Simulation summary

crystal & measured & functional & unit cell dimension a [angstrom] \\
\hline
rocksalt MgO & a = 4.211 Å (periclase, powder, from sulfate calcined at 1200-1500 C, 30 nm crystallites) & r²SCAN & 4.193 \\